First-principles data

compound & case & method & remark & E_rem, lowest value among the sites found, any ligands sourced from the surface [eV] \\
\hline
GaN(101̄0) with OH singly capping each uppermost Ga and H singly capping each uppermost N, 6.1 OH per nm² of which are substituted by F & removal of one surface atom as GaF3(g), surface unit cell of 0.99 nm² & HSE06//r²SCAN+rVV10 & not checked against measurements; an upper bound & 6.50 \\
α-quartz SiO2(0001) with 9.7 geminal silanols per nm², after replacing 6.3 OH per nm² by Cl & removal of one surface atom as SiCl4(g), 1.44 nm² cell & r²SCAN+rVV10 & not checked against measurements; a rebuilt layer, which a real surface needn't reach; an upper bound & 1.84 \\